Calculated properties

- Al₃PSe₃ (Pmn2₁): DFT (r2SCAN) enthalpy of formation -0.9 eV atom⁻¹
- LaPtP (P63/mmc): DFT (r2SCAN) enthalpy of formation -1.6 eV atom⁻¹
- GaMnFe₂ (Fm-3m): DFT (PBE) enthalpy of formation -0.1 eV atom⁻¹
- Ni₃Ta₃Si₂B (P-62m): DFT (r2SCAN) enthalpy of formation -0.5 eV atom⁻¹